First-principles data

Compound  Space group  Case  Theory  Remark  Cell volume per atom [Å³ per atom]
orthorhombic Ru3Ir  Imm2, #44  (100)-plane biaxial strain: +0.8%  GGA-PBE  -  14.1
trigonal EuGeN2  P3m1, #156  -  MACE-MPA-0 (machine-learned potential)  doubtful: it relaxed to a cell whose proportions differ from the given one's by over 8%  16.0
orthorhombic MgZnCu  Imma, #74  +3.6% uniaxial deformation along [100]  PBE+D3(BJ)  -  15.1
orthorhombic VSnS4  Cmmm, #65  -  GGA-PBEsol  -  20.2